RuLaRa2O6 in Fm-3m was studied in r2SCAN (remark: not the ground state), where its mean electron effective mass equals 0.76 m_e.